Calculated properties

## amorphous HfO2 on monolayer WSe2, W atom (bonded to 1 H at 1.69 Å and 5 Se at 2.51 to 2.54 Å; bonded to the added H; 3.1 Å into the monolayer WSe2 from the other interface) at a Se vacancy with added 2 H (charge 0; 2.0 Å into the monolayer WSe2 from the interface) in a stack
HSE06 on HSE06+D3(BJ) geometries results
remark: one small model of the interface
ground-state IAO charge of W: 0.26 e